Q: What does PBE+D3(BJ) give for Pb3Sn2GeP6 (space group P31m) (remark: doubtful: the cell and its end members may not have kept one structure)?
A: The alloy formation enthalpy from the P3m1 parent compounds PbSnP<sub>2</sub> and PbGeP<sub>2</sub> is -3.831 meV atom⁻¹.